Formula; Case; Theory; Result
SnS2; sheet, +1.5% biaxial strain in its plane; HSE06@PBE; valence band maximum below the vacuum level 7.42 eV
Mo2S3Te; 2D slab, biaxially strained in plane by -3%; SevenNet-0 (machine-learned potential); "ΔE vs. the undeformed cell 25.83 meV per atom; mean normal membrane stress (tension positive) -4.887 N/m"